Calculated properties

B–F bond scission in adsorbed BF on Mo(321) with a B precoverage of 23.4 × 10^14 cm⁻² (A = 1.11 nm²) was studied in harmonic transition-state theory on rev-vdW-DF2 (remark: this method missed its lab check on clean surfaces' barriers; the layer has a lower arrangement that the search missed), where its 200 °C forward rate constant, log10(k/s⁻¹) equals 1.1, its 300 °C forward rate constant, log10(k/s⁻¹) equals 3.1 and its 400 °C forward rate constant, log10(k/s⁻¹) equals 4.5.

Within HSE06//r2SCAN+rVV10, the reaction O(surface) + F2(g) → 2 F(surface) + 1/2 O2(g) on fluorinated rutile-type SnO₂(110) bearing 4.7 terminal and 4.7 bridging F per nm², following O-to-F exchange of 1.6 O/nm² (2 F per O) (cell area 1.29 nm²) (remark: not checked against measurements; a rebuilt layer, which a real surface needn't reach; sensitive to the slab's thickness) is found to have an average ΔE of reaction over the coverage range from zero to the present coverage of -3.06 eV.

a 4-atom Cu nanocluster on β-Si₃N₄(10-10) whose surface holds 4.5 NH₂ and 4.5 NH per nm² (energetically best arrangement flat on the substrate) was studied in r2SCAN+rVV10 (remark: may include a change of the surface itself), where its shortest Cu-Cu distance in the cluster equals 2.34 angstrom, its shortest adsorbate–N(surface) distance equals 2.05 angstrom, its overall charge state of the cluster from Bader charge analysis equals -0.06 e, its μ_spin(cluster), Hirshfeld equals 0.0 μ_B and its binding energy of the cluster to the surface, relative to the free cluster in the same frozen geometry (positive if bound) equals 3.49 eV.

Within r²SCAN, an In atom (bonded to 4 O at 2.00 to 2.08 Å) in amorphous InGaZnO₄ with a low mass density of 4.75 g cm⁻³ (defect-free, melt-quenched sample 3) (remark: such values missed their lab check, which had only other elements; a learned potential made the glass; the sign means little, as η is near 1) is found to have a nuclear quadrupole interaction constant C_Q(¹¹⁵In) of -233 MHz and a ηQ of 0.98.